DFT results

According to r2SCAN ΔSCF on r2SCAN+rVV10 geometries, a C atom (in C11H20O2; bonded to 3 H and C; one of 6 alike) of reacted 2,2,6,6-tetramethyl-3,5-heptanedione (enol) (turned into C12H23O2 (with CH3 from the slab, on Si)) on amorphous SiO₂ with a surface Si-CH₃ density of 4.1 nm⁻² (surface coverage 0.34 nm⁻²) (remark: not checked against measurements; one small patch, and a learned potential made the glass; other products may be lower) has a core-level C 1s binding-energy shift (relative to C bonded to 3 H and C in gaseous Hthd, 1.54 Å from its heavy neighbour) of -1.08 eV, an initial-state part of the C 1s shift (relative to C bonded to 3 H and C in gaseous Hthd, 1.54 Å from its heavy neighbour) of -0.42 eV and a final-state (screening) part of the C 1s shift (relative to C bonded to 3 H and C in gaseous Hthd, 1.54 Å from its heavy neighbour) of -0.66 eV.